Calculated properties

Formula  Space group  Case  Method  Remark  Result
rhombohedral Li2TaNbO6  R-3  -  SevenNet-0 (machine-learned potential)  -  bulk modulus B0 126 GPa
cubic tin monotelluride  -  under biaxial strain of -1% in the (001) plane  PBEsol  -  energy difference ΔE with respect to the unstrained lattice 2.835 meV atom⁻¹; average in-plane stress (tensile positive) -1.489 GPa
rhombohedral LiF2H  R-3m  -  PBE  without LO-TO splitting  maximum zone-center phonon frequency (no LO-TO splitting) 1766 cm⁻¹
hcp copper  P63/mmc  under biaxial strain of +2% in the (0001) plane  r2SCAN  -  DOS within ~0.2 eV of EF 0.309 states/eV per atom; mean magnitude of the group velocity on the Fermi surface 10.41 10⁵ m/s; average in-plane stress (tensile positive) 5.332 GPa